formula  symmetry  system  functional  calculated energy band gap [eV]
Ba2PtAu  Amm2  at 1.5 GPa  HSE06  0.00
Ga3AsSb2  P3m1  with the lattice vectors of Al3AsSb2  rSCAN  0.00
brownmillerite Sr2In2O5  -  -  LDA  0.93
NiCuZnAl  P4mm  with the lattice vectors of PdCuZnAl  HISS+SOC  0.00